Simulation summary

r²SCAN run on Na3InI2Cl4 (space group P-1) finished: mean distance from I to its 4 nearest neighbours = 3.145 Å